LC-ωPBE-D3(BJ)/SMD//B3LYP-D4 predicts that the cleavage of the Si–Br bond in Si(SiH₃)₃–Br (a cluster model of halogen-etched silicon) by HF in aqueous solution (associative pathway, 3 additional explicit waters, etchant concentration 1 mol/L) (remark: this method missed its lab check) has an effective activation Gibbs energy at 25 °C (maximum rise above the lowest preceding minimum, reactants included) of 32.1 kJ/mol and a log10 of the per-bond transition state theory rate in s⁻¹ at 25 °C in 1 M etchant of 7.2.

LC-ωPBE-D3(BJ)/SMD//B3LYP-D4 gives the reaction of SiH(SiH₃)F-SiH₃ with H₂O₂/HF in water (Si-Si bond oxidation, silicon cluster model) (3 additional explicit water molecules, 1 M preassociated etchant, stepwise oxidation) (remark: this method missed its lab check) an effective activation Gibbs energy at 25 °C (maximum rise above the lowest preceding minimum, reactants included) of 97.8 kJ/mol and a log10 of the Eyring rate constant per bond (s⁻¹) at 25 °C and 1 M preassociated etchant of -4.3.

PBE0-D3(BJ)/SMD//B3LYP-D4 gives the aqueous cleavage of the Hf-N bond of Hf(OH)3-NH2 (a cluster model of the oxidised surface of a nitride of Hf) by HF (3 further explicit waters, etchant at 1 mol/L, a path on which the metal first binds the new group) (remark: this method missed its lab check; the metal has fewer neighbors than in many solids, so may react far more easily than its film; the metal may hold too few waters; ωB97M-V's barriers on metals are below measured ones) an effective activation Gibbs energy at 25 °C (maximum rise above the lowest preceding minimum, reactants included) of 57.8 kJ/mol and a log10 of the per-bond transition state theory rate in s⁻¹ at 25 °C in 1 M etchant of 2.7.

LC-ωPBE-D3(BJ)/SMD//B3LYP-D4 gives the aqueous-phase reaction of NH₂O⁻ with SiH(OH)₂-SiH₃ (Si cluster model) that breaks the Si-Si bond (associative pathway, 3 additional explicit waters, etchant concentration 1 mol/L) (remark: this method missed its lab check) an effective activation Gibbs energy at 25 °C (maximum rise above the lowest preceding minimum, reactants included) of 47.3 kJ/mol and a log10 of the per-bond transition state theory rate in s⁻¹ at 25 °C in 1 M etchant of 4.5.